DFT results

[r2SCAN+rVV10] non-polar orthorhombic (Pbcn) HfO2 with Mn on 3.12% of the cation sites and compensating vacancies on 1.56% of the O sites, stress-free, one quasi-random Hf31MnO63 cell: effective coordination number of manganese = 4.9, mean bond length around Mn = 2.093 Å, effective coordination number of hafnium = 5.8, mean bond length around Hf = 2.077 Å, effective coordination number of oxygen = 2.9, mean bond length around O = 2.078 Å